DFT results

In₂N₂W in Pmm2, orthorhombic by r²SCAN+rVV10 => magnetic moment 0.0 μB per atom
LaCuZrN2 in P3m1 by r²SCAN => magnetic moment 0.0 μB per atom